tetragonal Sc$_{3}$AlN$_{4}$ (scandium aluminum nitride) (I4/mmm), -1% (001) biaxial strain by HSE06 -> ε$_{⊥}$ (normal to the (001) plane) 0.643 %
cubic CrSe$_{2}$ (chromium selenide) (Pa$\bar{3}$) by PBEsol -> volume per atom 17.8 Å³ per atom
rhombohedral MgSnSe$_{2}$ (magnesium tin selenide) (R$\bar{3}$m) by GLLB-SC -> calculated min. direct gap 1.125 eV
trigonal intermetallic GaZn$_{5}$ (P$\bar{3}$m1) by PBEsol -> ρ$_{0λ}$ along c 7.505 10⁻¹⁶ Ω m²
orthorhombic Sr$_{4}$SeTe$_{3}$ (Cmmm) by HSE06 -> calculated VBM–CBM gap 2.51 eV
rhombohedral Na$_{2}$PbSnCl$_{6}$ (sodium lead tin chloride) (R3) by PBEsol -> lowest ω$_{opt}$(Γ) (< 0 if imaginary) 52.67 cm^-1, orientationally averaged electronic relative permittivity ε$_{r}$,∞ 3.775, directionally averaged long-wavelength refractive index 1.943, n$_{e}$ − n$_{o}$ 0.000
tetragonal intermetallic Pt$_{4}$Pd$_{6}$LiZn (I4/mmm) by BEEF-vdW -> formation enthalpy -0.20 eV atom⁻¹
rhombohedral GeSi$_{6}$C (R3m), at a pressure of 5 GPa by SCAN -> electronic DOS in a window of about ±0.2 eV centered on the Fermi energy 0.036 states/eV per atom